Computed values

Within r2SCAN+rVV10, the etch step (*Si)GeCl3 → *SiCl + GeCl2(g) (GeCl2 leaving) on (111) surface of silicon with every outermost atom terminated by a single hydrogen atom (1.15 nm² cell) (remark: its k-points omit Γ, so the gap may be too wide) is found to have a vacuum-referenced energy of the slab's lowest unoccupied state after reaction and desorption of any volatile product of -3.83 eV.